Calculated properties

## LiCrBr4 (P2/m)
r2SCAN+rVV10 results
phonon mean-free-path at a normalised accumulated thermal conductivity of 0.5 at room temperature (Peierls–Boltzmann equation, r²SCAN): 14.0 nm
4-phonon to total scattering rate ratio for heat-carrying modes (phonon BTE, r2SCAN, 300 K): 9.9 %

## Hf2GaN (P63/mmc)
r2SCAN+rVV10 results
phonon mean-free-path at a normalised accumulated thermal conductivity of 0.5 at room temperature (Peierls–Boltzmann equation, r²SCAN): 41.2 nm
4-phonon to total scattering rate ratio for heat-carrying modes (phonon BTE, r2SCAN, 300 K): 6.0 %

## Sr3Fe2O5 (Immm)
DFT (r2SCAN) results
phonon mean-free-path at a normalised accumulated thermal conductivity of 0.5 at room temperature (Peierls–Boltzmann equation, r²SCAN): 18.9 nm
4-phonon to total scattering rate ratio for heat-carrying modes (phonon BTE, r2SCAN, 300 K): 7.5 %

## InSbTe3 (R3m)
r2SCAN+rVV10 results
phonon mean-free-path at a normalised accumulated thermal conductivity of 0.5 at room temperature (Peierls–Boltzmann equation, r²SCAN): 10.0 nm
lattice contribution to the thermal conductivity at room temperature (directional average, single isotope per element, r2SCAN + BTE): 0.75 W/mK
4-phonon to total scattering rate ratio for heat-carrying modes (phonon BTE, r2SCAN, 300 K): 12.0 %
lattice thermal conductivity along the most conductive direction at room temperature (dispersion-corrected r2SCAN): 1.0 W/mK